DFT (r2SCAN) predicts that Ta$_{7}$W$_{6}$Bi$_{2}$ [No. 123] has a calculated band gap of 0.00 eV.
DFT (r2SCAN) predicts that ZrNb2C3 [C2/m] has a total magnetic moment per atom of 0.00 μB/atom.
DFT (r2SCAN) predicts that WO$_{2}$F [No. 123] has a calculated band gap of 0.00 eV.
DFT (r2SCAN) predicts that Li$_{17}$Zr$_{9}$N$_{17}$ [No. 160] has an E$_{f}$ of -1.27 eV/atom.